Simulation summary

When Cu2HgGeSe3Te (Cm) (+3.6% uniaxial strain along [010]) is calculated with r2SCAN, the longest distance from Cu to its first shell of neighbours is 2.578 Å and the mean transverse strain is -1.192 %. When BaCu2Bi4 (Cmmm, orthorhombic) (under biaxial strain of -0.8% in the (010) plane) is calculated with r2SCAN+D3(BJ), the longest distance from Cu to its first shell of neighbours is 2.539 Å and the strain normal to the (010) plane is 0.771 %. We ran r2SCAN on Ca2Au2Cu3 (C2/m) (-1.2% uniaxial strain along [001]) and found that its longest distance from Cu to its first shell of neighbours is 3.217 Å and its mean transverse strain is 0.397 %. When In2Cu2Hf2Se5S (Pm) (+3% uniaxial strain along [100]) is calculated with r2SCAN, the longest distance from Cu to its first shell of neighbours is 2.656 Å and the mean transverse strain is -0.757 %. When Cu2GeSe3 (Cmc21) (-0.5% biaxial strain in the (010) plane) is calculated with HSE06, the longest distance from Cu to its first shell of neighbours is 2.445 Å and the strain normal to the (010) plane is 0.407 %. We ran r2SCAN on Pt2NiCu9 (Cmmm, orthorhombic) and found that its longest distance from Cu to its first shell of neighbours is 2.658 Å. We ran HSE06 on CuGaO2 (Pna21, orthorhombic) (under biaxial strain of -0.8% in the (010) plane) and found that its longest distance from Cu to its first shell of neighbours is 2.314 Å and its strain normal to the (010) plane is 1.081 %. When SrCu2O3 (Cmmm, orthorhombic) (under uniaxial strain of -3% in the [001] direction) is calculated with r2SCAN, the longest distance from Cu to its first shell of neighbours is 1.970 Å and the mean transverse strain is 0.276 %.